DFT results

hydroxylated (0001) face of hexagonal-phase La2O3 in a rearranged configuration with OH, after adsorbing 0.8 molecules of HF per square nanometer, periodic surface cell, 1.20 nm² in area
functional: r²SCAN+rVV10
remark: a rebuilt layer, which a real surface needn't reach; from a provisional projection
mean ICOHP of the intact back bonds to La before the modification (surface O bonded to 1 H of the added atoms): -4.83 eV
mean ICOHP of the intact back bonds to La after the modification (surface O bonded to 1 H of the added atoms): -2.73 eV